Calculated properties

compound & symmetry & case & theory & result \\
\hline
Sc₅CdLu₅SiO₁₈(010) surface & P1, no. 1 & - & r²SCAN & surface energy 1.33 J m-2 \\
V₂CuO₆(100) surface & Cmce, no. 64 & - & HSE06, as a correction to r²SCAN+rVV10 & HSE06 ionization potential 9.26 eV; HSE06 electron affinity of the most stable surface 6.68 eV \\
TcW₁₅ & Pm-3m, no. 221 & - & r²SCAN & calculated density 18.75 g/cm3; cohesive energy per atom 7.85 eV per atom; electronic density of states at the Fermi level N(E_F) 0.528 per eV per atom \\
Re3B4 & P63/mmc & - & r²SCAN & calculated density 14.46 g/cm3; energy relative to competing phases 0 meV/atom; cohesive energy per atom 7.18 eV per atom; electronic density of states at the Fermi level N(E_F) 0.26 per eV per atom \\
BaThAlP3 & Pnma & - & r²SCAN & net magnetic moment μ 0.00 μB per atom \\
Sr12Bi11Cu12CmS36 & Pm & - & r²SCAN & modulus of elasticity in shear 28 GPa; E 71 GPa \\
KNa11BiNb3O16 & C2 & (110) surface & r²SCAN & surface energy 0.68 J m-2 \\
BeTe & P63mc & - & r²SCAN+rVV10 & E_form -0.46 eV per atom \\
Ru₃Cr(0001) surface & P6₃/mmc, no. 194 & - & r²SCAN & surface energy 2.45 J m-2 \\
Ni₂K₂Si₂O₇ & P-31m, no. 162 & - & r²SCANh & net magnetic moment μ 0.00 μB per atom \\
2H-TaSe2 & P63/mmc & - & r²SCAN & highest magnetic moment on any atom 0.41 μ_B; magnetisation μ_0M 0.00 T; lowest energy among non-FM spin configurations, referenced to FM -26 meV per magnetic atom \\
Be₂P₂O₇ & Pnma, no. 62 & - & r²SCAN & bulk modulus B_0 61 GPa \\